Computed values

crystal; system; theory; remark; segregation energy from the same defect in bulk TiSi2 (negative if bound) [eV]
diffusion of the pair of substitutional B and a vacancy on Si sites along the (131) twin boundary in C54 TiSi2; a shortest, c longest; DFT (r2SCAN); not checked against measurements; -1.66